PBEsol run on PbSi3C4 [Pmm2, no. 25], neutral vacancy on the C sublattice (next to 2 Si), 32-atom cell (remark: doubtful: the result may have an error that comes from the set-up or the analysis) finished: average outward movement of the atoms coordinating the defect site = 0.129 Å
PET-OMAD-S (machine-learned potential) run on Sn3Si2Ge [I-4m2, no. 119] finished: atomic volume = 27.2 A^3/atom